Computed values

[r2SCAN] Heusler MnNi2Sn (110) (Fm-3m), slab thickness = 6.3 Å: density of states N(E) averaged over approximately EF ± 0.2 eV = 0.477 states/eV per atom, DOS spin polarization near EF = -14.77 %, largest atomic spin magnetic moment = 3.991 μ_B
[PBEsol] zirconium (Zr), (111) film, ~10 Å thick, outermost Zr replaced by Ta: density of states N(E) averaged over approximately EF ± 0.2 eV = 1.761 states/eV per atom
[r2SCAN] PtSn, (10-10) film, ~7 Å thick, outermost Sn replaced by Pb: density of states N(E) averaged over approximately EF ± 0.2 eV = 0.399 states/eV per atom
[r2SCAN] Co, (001) film, about 14 Å thick: density of states N(E) averaged over approximately EF ± 0.2 eV = 0.649 states/eV per atom, DOS spin polarization near EF = -60.60 %, largest atomic spin magnetic moment = 1.994 μ_B
[PBEsol] ScCd3 (P63/mmc), (0001) surface, 4.8 Å film: density of states N(E) averaged over approximately EF ± 0.2 eV = 1.204 states/eV per atom
[r2SCAN] TiCu2 (Cmcm): density of states N(E) averaged over approximately EF ± 0.2 eV = 0.516 states/eV per atom
[r2SCAN] TiRuO4, (010) film, approximately 13 Å in thickness, {110}-oriented in the parent tetragonal frame, selenium in place of the outermost oxygen: density of states N(E) averaged over approximately EF ± 0.2 eV = 0.383 states/eV per atom, DOS spin polarization near EF = -89.67 %, largest atomic spin magnetic moment = 1.090 μ_B
[PBEsol] HfZr3 (P63/mmc), (0001) surface, 10.2 Å film: density of states N(E) averaged over approximately EF ± 0.2 eV = 1.459 states/eV per atom
[LDA (VWN)] NbS2 (P63mc), sheet, 2 layers: density of states N(E) averaged over approximately EF ± 0.2 eV = 0.587 states/eV per atom
[PBEsol] RhCo (P-6m2): density of states N(E) averaged over approximately EF ± 0.2 eV = 1.218 states/eV per atom, average Fermi velocity = 3.381 10⁵ m/s, DOS spin polarization near EF = -3.88 %, Voigt–Reuss–Hill shear modulus = 125.2 GPa, polycrystalline Young's modulus (Hill) = 320.5 GPa, elastic constant C11 = 435.9 GPa
[LDA] AuAg3 (R-3m), (11-20) surface, 7.2 Å film (remark: doubtful): density of states N(E) averaged over approximately EF ± 0.2 eV = 0.315 states/eV per atom
[r2SCAN] FeCo2Pt (110) (Pmmm), slab thickness = 4.2 Å: density of states N(E) averaged over approximately EF ± 0.2 eV = 0.795 states/eV per atom, DOS spin polarization near EF = -65.84 %, largest atomic spin magnetic moment = 3.107 μ_B
[PW91] TiIrO4 (010) (Cmmm), slab thickness = 9.8 Å: density of states N(E) averaged over approximately EF ± 0.2 eV = 0.508 states/eV per atom
[PBEsol] molybdenum tetraphosphide (MoP4) (C2/c): density of states N(E) averaged over approximately EF ± 0.2 eV = 0.086 states/eV per atom
[PBE] Ba2AlSb, (010) film, slab thickness of about 10 Å, indexed in the ordered cell, Sb atoms nearest the surface replaced with Bi: density of states N(E) averaged over approximately EF ± 0.2 eV = 0.907 states/eV per atom
[revPBE] hexagonal molybdenum phosphide: density of states N(E) averaged over approximately EF ± 0.2 eV = 0.371 states/eV per atom, average Fermi velocity = 6.455 10⁵ m/s
[LDA] WMo (Imma), (001) surface, 8.9 Å film: density of states N(E) averaged over approximately EF ± 0.2 eV = 0.888 states/eV per atom
[PBE] Hf4CN (100) (Cmmm), slab thickness = 3.8 Å: density of states N(E) averaged over approximately EF ± 0.2 eV = 0.966 states/eV per atom
[r2SCAN] Ta2MoCo9 (R-3m), (0001) surface, 18.4 Å film: density of states N(E) averaged over approximately EF ± 0.2 eV = 0.946 states/eV per atom
[PBE+rVV10L] Pd (Fm-3m), (110) surface, 5.5 Å film (remark: doubtful: the average over energy may be far from the value at the Fermi level itself, and can even change the other way): density of states N(E) averaged over approximately EF ± 0.2 eV = 2.301 states/eV per atom
[r2SCAN] PtNi2CuAl6 (11-20) (P3m1), slab thickness = 4.1 Å (remark: doubtful): density of states N(E) averaged over approximately EF ± 0.2 eV = 0.528 states/eV per atom
[PBEsol] IrPdGe (P4/nmm), (100) surface, 5.7 Å film: density of states N(E) averaged over approximately EF ± 0.2 eV = 0.798 states/eV per atom
[PBEsol] Nb3MoCN2 (I4mm): density of states N(E) averaged over approximately EF ± 0.2 eV = 0.527 states/eV per atom
[LDA] InSbTe3 (R3m), sheet, N = 3 layers (remark: doubtful): density of states N(E) averaged over approximately EF ± 0.2 eV = 0.169 states/eV per atom
[PBE] AuSn2 (100) (Pbca), slab thickness = 10.4 Å: density of states N(E) averaged over approximately EF ± 0.2 eV = 0.429 states/eV per atom
[LDA] SrAg2AlSb (100) (I4mm), slab thickness = 8.9 Å (remark: doubtful): density of states N(E) averaged over approximately EF ± 0.2 eV = 0.412 states/eV per atom
[PBE] YFe2Si2 (I4/mmm), (100) surface, 3.9 Å film (remark: doubtful): density of states N(E) averaged over approximately EF ± 0.2 eV = 1.388 states/eV per atom
[BLYP] Ru, (0001) film, about 11 Å thick, with Mo for the outermost Ru: density of states N(E) averaged over approximately EF ± 0.2 eV = 1.240 states/eV per atom
[PBEsol] Th3B2C3 (110) (P2/m), slab thickness = 7.8 Å: density of states N(E) averaged over approximately EF ± 0.2 eV = 0.330 states/eV per atom
[WC] HfZr2N3 (I4/mmm): density of states N(E) averaged over approximately EF ± 0.2 eV = 0.314 states/eV per atom
[PBE] CrB-type CaSi (Cmcm), (001) surface, 7.8 Å film: density of states N(E) averaged over approximately EF ± 0.2 eV = 0.488 states/eV per atom
[r2SCAN] δ-titanium hydride (111), slab thickness = 7.7 Å: density of states N(E) averaged over approximately EF ± 0.2 eV = 0.632 states/eV per atom